DFT results

Calculations on samarium copper germanide (Sm3Cu4Ge4) in No. 71 with DFT (r2SCAN) yield an interband part of Im ε(ω) at a photon energy of 3 eV of 17 and an interband part of Im ε(ω) at a photon energy of 5 eV of 9.3.
With DFT (r2SCAN), we obtain for Cd3Se3O10 in No. 4 an electron effective mass of 1.20 m_e.